{"formula": "orthorhombic BaSr₃Sn₂O₈", "sg": "Amm2", "xc": "HSE12", "remark": "doubtful: it includes the strain energy of another functional's geometry", "energy of mixing from Ba2SnO4 and Sr2SnO4 in the I4/mmm structure [meV/atom]": 8.787}